Calculated properties

Task: estimate the DFT (r2SCAN) result for Ti8ON4 (No. 166).
Answer: net moment 0.0 μB per atom

Task: estimate the DFT (r2SCAN) result for ErCoSi (No. 62) (remark: 4f moments left out).
Answer: net moment 0.0 μB per atom

Task: estimate the r2SCAN+D4 result for Nb5S4 (No. 87).
Answer: net moment 0.0 μB per atom

Q: What does DFT (r2SCAN) give for Bi3Ta13O36 (No. 1)?
A: The net moment is 0.0 μB per atom.

Q: What does r2SCAN+rVV10 give for CaGdMg2 (No. 225)?
A: The net moment is 0.0 μB per atom.

Task: estimate the r2SCAN+U result for layered lithium chromite (No. 166).
Answer: net moment 0.0 μB per atom

Task: estimate the hybrid DFT (HSE06) result for B2AsP (I-42d).
Answer: net moment 0.0 μB per atom

Q: What does HSE06+D3 give for KGe2N3 (No. 36)?
A: The net moment is 0.0 μB per atom.

Q: What does r2SCAN+rVV10 give for Sc4Ga2N (No. 139)?
A: The net moment is 0.0 μB per atom.

Q: What does DFT (r2SCAN) give for La12Y11GaO24(O2)12 (No. 8)?
A: The net moment is 0.0 μB per atom.

Task: estimate the DFT (r2SCAN) result for Pt7CdGe2 (No. 139).
Answer: net moment 0.0 μB per atom

Q: What does r2SCAN+U give for CaNiP2O7 (No. 2)?
A: The net moment is 0.0 μB per atom.

Q: What does r2SCAN+rVV10 give for Ti3Cr2Ge3 (P63/mcm)?
A: The net moment is 0.0 μB per atom.

Task: estimate the DFT (r2SCAN) result for In4SnO8 (No. 12).
Answer: net moment 0.0 μB per atom

Q: What does DFT (r2SCAN) give for Ca5Zn6 (No. 65)?
A: The net moment is 0.0 μB per atom.

Task: estimate the DFT (r2SCAN) result for lead polonide (No. 225).
Answer: net moment 0.0 μB per atom

Q: What does DFT (r2SCAN) give for Hf15RuO32 (P1) (remark: the magnetic order is undecided)?
A: The net moment is 0.0 μB per atom.

Task: estimate the r2SCAN+rVV10 result for La5AgSe8 (No. 82).
Answer: net moment 0.0 μB per atom

Q: What does DFT (r2SCAN) give for Ta2ZnGa2Al3 (No. 115)?
A: The net moment is 0.0 μB per atom.

Q: What does DFT (r2SCAN) give for Ba2GdInSe5 (Cmc21)?
A: The net moment is 0.0 μB per atom.

Q: What does DFT (r2SCAN) give for Th4GeSe3 (No. 139)?
A: The net moment is 0.0 μB per atom.

Task: estimate the hybrid DFT (HSE06) result for C3A (No. 166).
Answer: net moment 0.0 μB per atom

Q: What does DFT (r2SCAN) give for YbSn (No. 123)?
A: The net moment is 0.0 μB per atom.

Q: What does DFT (r2SCAN) give for Ta16C8SbAs7 (No. 187)?
A: The net moment is 0.0 μB per atom.